DFT results

gaseous CF2Cl (name: chlorodifluoromethyl radical) was studied in ωB97M-V//ωB97X-D3(BJ), where its C 2p contribution to the orbital from which the electron is removed in vertical ionisation equals 40 %, its F 2p contribution to the orbital from which the electron is removed in vertical ionisation equals 20 %, its Cl 3p contribution to the orbital from which the electron is removed in vertical ionisation equals 20 %, its C 2s contribution to the orbital from which the electron is removed in vertical ionisation equals 14 %, its portion of the vertically ionised orbital falling outside the shells occupied in the free atoms equals 6 % and its rms radius of the hole orbital for vertical ionization equals 1.4 Å.
monoclinic P21/c HfO2 with 6.25% cation-site Sc doping and 1.56% of O sites vacant for charge compensation (epitaxially strained to the (111) plane of the polar phase at -1% biaxial strain, in its own lowest-energy orientation, single Hf30Sc2O63 SQS) was studied in r2SCAN (remark: not checked against measurements; the monoclinic phase is strongly distorted), where its short lattice constant of the pseudocubic cell equals 5.048 Å, its intermediate pseudocubic lattice parameter equals 5.161 Å and its longest pseudocubic axis equals 5.367 Å.
Within optB88-vdW//rev-vdW-DF2, cyclo-CH2CH2CH2CH2CH adsorbed on Mo(321) (remark: the same calculation in rev-vdW-DF2 missed its lab check) is found to have a formation energy relative to CH4(g) and H2(g) of 2.60 eV.
a 4-atom In cluster on bare NiSi(010), in the setting Pnma, whose b is the shortest axis (minimum-energy configuration found, non-reacted with the surface) was studied in r2SCAN+rVV10 (remark: this method missed its lab check; a larger cell may hold a lower, longer shape; the thin slab distorts; the surface is metastable, as it has a lower form), where its −E_form per atom of the adsorbed cluster, relative to isolated adatoms (positive = stable) equals -0.18 eV, its detachment energy of one atom to an isolated adatom equals -0.50 eV, its cluster binding energy per atom with respect to atoms in vacuum (> 0 if bound) equals 3.28 eV and its splitting energy into 2-atom + 2-atom adsorbed clusters equals -0.47 eV.